{"compound": "strontium hafnate", "space_group": "Cmcm", "method": "HSE06 hybrid DFT", "calculated bandgap [eV]": 5.60, "expt.": "SrHfO3 (cubic perovskite, Pm-3m): band gap 6.1 eV"}
{"compound": "LiAt", "space_group": "F-43m", "method": "LAK", "calculated bandgap [eV]": 3.47}